Calculated properties

1. Mn substituting for Ni at the (111) twin boundary in MnP-type NiSi, 0.88 solute atoms per nm²: RPBE (remark: not checked against measurements; the functionals disagree on the sign) E_seg (best site, relative to the matching site in bulk NiSi, negative if bound) -0.08 eV